First-principles data

| formula | case | functional | calculated VBM–CBM gap (at the transition state) [eV] |
|---|---|---|---|
| zinc-doped Hf0.5Zr0.5O2 in the polar Pca2_1 phase, Zn on 3.12% of cation sites with compensating V_O on 1.56% of O sites | (001) thin film, in-plane biaxial strain -2%, one Zr16Hf15ZnO63 quasirandom supercell, homogeneous ferroelectric switching along the Pbcm path in which O²⁻ penetrates the cation planes | HSE06 on r2SCAN+rVV10 geometries | 5.0 |